First-principles data

Task: estimate the r²SCAN+rVV10 result for a (01-12)-oriented surface of Al$_3$O$_6$Rh [R3, No. 146].
Answer: surface energy γ 2.1 J/m^2

Q: What does GGA-PBEsol give for MgAu3Al5 [Imm2]?
A: The formation enthalpy is -0.4 eV per atom.